crystal, space group, theory, remark, total-energy difference E − E_P42/nmc [meV per atom]
cubic titanium(IV) oxide, Fm-3m, r2SCAN, doubtful: it includes the strain energy of another functional's geometry, 154.2